First-principles data

According to r²SCAN+rVV10, a-HfO2 (initially 6.7 OH/nm²) with 0.8 OH/nm² replaced by Cl (1.20 nm² cell) (remark: one patch of a glass that a learned potential made) has a mean Bader charge before modification of surface Hf bonded to 1 Cl of the added atoms of 2.74 e, a mean Bader charge of surface Hf bonded to 1 added Cl, after modification of 2.70 e, a d_bb(Hf–O), mean over intact back bonds, before modification, surface Hf bonded to 1 added Cl of 2.186 angstrom and an average length of the unbroken Hf–O back bonds after surface modification, for surface Hf atoms with 1 added Cl attached of 2.162 angstrom.